Computed values

Formula & Space group & Case & Functional & Result \\
\hline
AlLi$_{4}$O$_{6}$Ta & Amm2, orthorhombic & - & PBEsol & heat of formation -2.54 eV per atom \\
α-Fe & - & (111)-oriented surface, 12.2 Å thin film & LDA (VWN) & total magnetic moment per atom 2.32 μB/atom \\